Co2O(PO4) in I4_1/amd, no. 141 | r2SCAN+U | theoretical band gap 0.00 eV
Y2(SO4)3 in C2/c, no. 15 | HSE06 | theoretical band gap 7.38 eV
AgInTe2 in R3m, no. 160 | HSE06 | theoretical band gap 0.00 eV; vs experiment: AgInTe2 (chalcopyrite, I-42d): band gap 0.95 eV (thermal gap at 0 K)
RbMnTiCl6 in C2/c | r2SCAN+U+rVV10 | theoretical band gap 1.72 eV
Sr2CoWO6 in C2/m | HSE06 | theoretical band gap 3.19 eV
SrSn3I8 in R-3m, no. 166 | HSE06 | theoretical band gap 2.65 eV
RhZn3 in I4/mmm, no. 139 | r2SCAN | theoretical band gap 0.00 eV
C9H8BrNO2 in P-1, no. 2 | HSE06 | theoretical band gap 2.69 eV